Calculated properties

tetragonal CaMgCu (space group P4/nmm); PBEsol+D3(BJ); near-Fermi-level density of states (DOS, window half-width ≈ 0.4 eV) 0.580 states/eV per atom
Nb2O3 (space group C2/c), Ta substituting for Nb, 12.5% Ta; hybrid DFT (HSE06); near-Fermi-level density of states (DOS, window half-width ≈ 0.4 eV) 0.148 states/eV per atom
Cu6InGa (space group P-6m2); DFT (PBEsol); near-Fermi-level density of states (DOS, window half-width ≈ 0.4 eV) 0.312 states/eV per atom
Ba4Mg3Cd (space group Im-3m); BEEF-vdW; near-Fermi-level density of states (DOS, window half-width ≈ 0.4 eV) 0.976 states/eV per atom; Voigt–Reuss–Hill shear modulus 10.82 GPa; isotropic Young's modulus in the Voigt–Reuss–Hill (VRH) scheme 26.90 GPa; mixing energy relative to BaMg and BaCd in the Pmma structure 3.553 meV atom⁻¹; Poisson's ratio (Voigt–Reuss–Hill average) 0.244; vL (polycrystal) 2.923 km/s
Mg2YAg (space group Cmcm), Ti substituting for Y, 1 in 8; hybrid DFT (HSE06); near-Fermi-level density of states (DOS, window half-width ≈ 0.4 eV) 0.496 states/eV per atom; electron spin polarization in an energy window around EF -1.06 %; max. atomic spin moment ms 1.658 Bohr magnetons
orthorhombic Ru2IrNiAl4 (space group Pmm2); DFT (r2SCAN); near-Fermi-level density of states (DOS, window half-width ≈ 0.4 eV) 0.255 states/eV per atom
CoPt3Ni2Si6 (space group P4mm), Fe substituting for Ni (site 1 of 2), 1 in 8; hybrid DFT (HSE06); near-Fermi-level density of states (DOS, window half-width ≈ 0.4 eV) 0.155 states/eV per atom
hexagonal LaCo (space group P63/mmc), substitutional Ir impurity at the Co site, 1 in 16; HISS; near-Fermi-level density of states (DOS, window half-width ≈ 0.4 eV) 0.458 states/eV per atom; electron spin polarization in an energy window around EF 7.23 %; max. atomic spin moment ms 1.653 Bohr magnetons
hexagonal Ca2Cu3Ga (space group P63/mmc), neutral Ca monovacancy, 36-atom cell; r²SCAN+SOC; near-Fermi-level density of states (DOS, window half-width ≈ 0.4 eV) 0.440 states/eV per atom
tetragonal ScPd5As (space group P4/mmm); optB88-vdW; near-Fermi-level density of states (DOS, window half-width ≈ 0.4 eV) 0.266 states/eV per atom
rhombohedral Sc4Hf3ZrN8 (space group R-3m), neutral Zr antisite on the Hf site, 32-atom cell; hybrid DFT (HSE06); near-Fermi-level density of states (DOS, window half-width ≈ 0.4 eV) 0.191 states/eV per atom
tetragonal LaYAgZn (space group P4mm), neutral Y monovacancy, 32-atom cell; r²SCAN+SOC; near-Fermi-level density of states (DOS, window half-width ≈ 0.4 eV) 0.839 states/eV per atom